Computed values

At the DFT-r2SCAN level, CrMn3Ge4 (R3) (uniaxially strained by -3.6% along [0001]) shows a density of states within about 0.2 eV of the Fermi level of 0.453 states/eV per atom, a spin polarisation near the Fermi level of -23.15 % and a largest spin moment on one atom of 2.790 μB.